rhombohedral germanium(II) selenide by HSE06 with spin-orbit coupling -> HSE06 direct–fundamental gap difference including SOC 0.09 eV, spin–orbit lowering of the HSE06 gap Eg 0.06 eV